Simulation summary

Task: estimate the r2SCAN meta-GGA result for Cu2Ni2Fe5O12 [C2/m].
Answer: average volume per atom 10.4 Å^3/atom

Task: estimate the r2SCAN meta-GGA result for Cs₂Pt [P3̄m1].
Answer: average volume per atom 46.0 Å^3/atom

Q: What does r2SCAN+rVV10 give for AlSnTaO₆ [Pnc2]?
A: The average volume per atom is 10.6 Å^3/atom.

Q: What does r2SCAN+rVV10 give for BiCu₃SnS₄ [P1]?
A: The average volume per atom is 20.8 Å^3/atom.